Calculated properties

LDA gives Mo₂Ru₃Cu₂Rh in #38 a DOS near EF (about ±0.2 eV) of 0.721 states/eV per atom. r2SCAN+D3(BJ) gives GeBiTe₃ in #162 a theoretical Eg of 0.5 eV. BEEF-vdW gives ScFBrI in R3m (remark: without LO-TO splitting) a top zone-centre optical mode of 310 cm^-1. PET-OMAD-S (machine-learned potential) gives MgZn₂Se₃ in #115 an average volume per atom of 24 A^3/atom. r2SCAN predicts that AgMnO₂ in #12 (-2% isotropic strain within the (100) plane) (remark: not the ground state) has a magnetic moment of 1.0 μ_B/atom. PBEsol gives NaInSe2 in P-3m1 (-3% biaxial strain in the (0001) plane) a theoretical Eg of 1.1 eV. PBEsol+DMFT predicts that Sr2IrPdN2 in Pmmm has a highest long-lived on-site d-electron moment in the paramagnetic (PM) phase of 0.067 Bohr magnetons, a largest instantaneous d-shell magnetic moment of 0.743 Bohr magnetons and a ratio of the quasiparticle effective mass to the band mass of 1.030. PBEsol gives antiperovskite Sc₃InN in #221 (-2.4% uniaxial strain parallel to [110]) (remark: without LO-TO splitting) a top zone-centre optical mode of 516 cm^-1. HSE06 gives IrPt₂Zn in #123 a wavenumber of the lowest-lying optical phonon at the Brillouin zone centre (negative if imaginary) of 105.5 cm^-1. PBEsol gives CdZnS₂ in #160 (-2.4% uniaxial strain parallel to [0001]) (remark: without LO-TO splitting) a top zone-centre optical mode of 333 cm^-1. PET-MAD-S 1.6 (machine-learned potential) predicts that Sn2STe in Pmn21 (remark: doubtful: it includes the strain energy of another functional's geometry) has a ΔHf of -0.4 eV atom⁻¹. LDA predicts that SbSeBr (antimony selenobromide) in #160 has a ΔHf of -0.5 eV atom⁻¹. SOGGA11 gives Li₂RhO₂F in #164 (remark: doubtful) a hole effective mass (harmonic mean over directions) of 5.528 m₀. r2SCAN predicts that Ta₄W₂Ti₃ in #164 (cell parameters taken from Ta₄W₂Mo₃) has an avg. NN distance rNN of 2.743 Å and an avg. 1NN shell distance (Ti site) of 2.930 Å. HSE06 predicts that YCu₄Si₂ in #139 (remark: doubtful: it includes the strain energy of another functional's geometry) has a ΔHf of -0.2 eV atom⁻¹. r2SCAN predicts that BaPd₂Ge in #166 has an average volume per atom of 23 A^3/atom.